DFT results

When a calcium substitutional on yttrium (17-fold site) in tetragonal YSi3 (#139) (site fraction 1/8) is calculated with PBEsol+SOC (remark: doubtful), the substitutional energy is 0.71 eV. We ran vdW-DF3-opt1 on an arsenic substitutional on nitrogen in antiperovskite PdCu3N (site fraction 1/7) (remark: doubtful: it includes the strain energy of another functional's geometry) and found that its substitutional energy is 1.46 eV. When Cu substituting for V in V2AlC MAX phase (P63/mmc) (1 in 16) is calculated with rMS-RPBEl (remark: doubtful: it includes the strain energy of another functional's geometry), the substitutional energy is 2.51 eV. When N substituting for O (site 4 of 4) in SrCaSn2O6 (Pmn21) (1 in 24) is calculated with DFT-PBEsol (remark: doubtful: the cell isn't fully relaxed), the substitutional energy is 5.19 eV. We ran SevenNet-0+D3(BJ) (machine-learned potential) on a phosphorus substitutional on oxygen (site 3 of 3) in orthorhombic Ba4AgAuO6 (#63) (site fraction 1/12) and found that its substitutional energy is 4.06 eV. We ran SCAN+rVV10 on a hafnium substitutional on tungsten in hexagonal Nb4WC2N3 (#187) (site fraction 1/4) (remark: doubtful: it includes the strain energy of another functional's geometry) and found that its substitutional energy is -3.12 eV. When Ga substituting for In (next to 4 As) in In5AlP4As2 (P-4m2) (1 in 20) is calculated with r2SCAN+SOC (remark: doubtful: it includes the strain energy of another functional's geometry), the substitutional energy is -0.13 eV. When a nickel substitutional on platinum in hexagonal Y2PtSi3 (#191) (site fraction 1/4) is calculated with r2SCAN+rVV10, the substitutional energy is 1.14 eV.